Simulation summary

Calculations on the (11-20) facet of Ga3Al2P2As3 (space group R3m) (film 4.0 angstroms in thickness) with DFT (PBE) yield a valence band maximum below the vacuum level of 5.49 eV.